Calculated properties

At the r2SCAN+rVV10 shifted to the HSE06 gap level, FeS (Cmme, #67) shows a refractive index n_a at 589 nm of 3.91, a refractive index along the b axis at 589 nm of 3.37 and an index of refraction for c-polarized light (589 nm) of 2.41.
At the r2SCAN with HSE06 band edges level, Hf on Mg's site in MgO (Fm-3m) shows a free-to-bound emission linewidth at room temperature (hole capture in charge state +1) of 0.79 eV.
According to r2SCAN with HSE06 band edges, interstitial Ba in rhombohedral BaTiO3 (R3m) (in the growth that favours it most) has a defect formation energy at mid-gap of 6.03 eV.
At the r2SCAN meta-GGA level, MgIn5 (P-6m2) shows a formation energy relative to the convex hull of 54 meV/atom.
At the r2SCAN meta-GGA level, In5Ga2Sn2 (C2/m, #12) shows a formation energy relative to the convex hull of 71 meV/atom.
At the r2SCAN with spin–orbit coupling level, GeAs4Te7 (P-3m1, #164) (remark: The undoped crystal's own electrons and holes change the coefficient by 10 μV/K or more up to 10¹⁸ per cm³ at 300 K, up to 10¹⁹ at 600 K and up to 10²⁰ at 900 K, and the second set's often at heavier doping and lower temperature too. Those values, of which some even have their sign reversed, hang on the gap, and on giving electrons and holes the same relaxation time. r2SCAN usually makes a gap too narrow) shows an intrinsic a-axis conductivity per unit relaxation time (σ_a/τ) at T = 600 K of 2.0 ×10¹⁸ per Ω m s, an intrinsic a-axis conductivity per unit relaxation time (σ_a/τ) at T = 900 K of 6.1 ×10¹⁸ per Ω m s, an undoped conductivity σ along lattice vector c divided by scattering time τ at room temperature of 0.079 ×10¹⁸ per Ω m s and an undoped conductivity σ along lattice vector c divided by scattering time τ at 600 K of 1.0 ×10¹⁸ per Ω m s.
According to r2SCAN+U shifted to the HSE06 gap, K3Ti8O17 (Cm, #8) has an α_direct at λ = 589 nm of 9.0 per μm.
At the r2SCAN meta-GGA level, Ti2MnAu (P4/mmm, #123) (remark: With all its spins parallel, the crystal lies 8.9 meV per spin above this order in r2SCAN, which is far less than in the model. So its spins don't follow the model, and none of these values can be relied on) shows a mean spins by Hirshfeld partitioning (Mn) of 3.15 μB.
According to r2SCAN with spin–orbit coupling, Pd14CuAu (Amm2, #38) has a magnetocrystalline anisotropy K of 0.17 MJ/m³ and a MCA energy of 0.018 meV per magnetic atom.
According to r2SCAN meta-GGA, the 193Ir nuclear gamma resonance (NGR) spectrum of YCoIr (Imma, #74) has a quadrupole splitting ΔE_Q of Ir of -4.50 mm/s, an Ir-site V_zz of -28.7 ×10²¹ V/m² and an asymmetry parameter of the electric field gradient at Ir of 0.32.
According to r2SCAN meta-GGA, LaMg2Pt (Cmcm, #63) has an asymmetry parameter of the electric field gradient at La of 0.30.
According to r2SCAN+rVV10, Ba2InTiSe5 (Cmc21, #36) has a Néel temperature T_N of 14 K, a Curie–Weiss θ of 79 K and a fastest spin-wave speed of 5.0 km/s.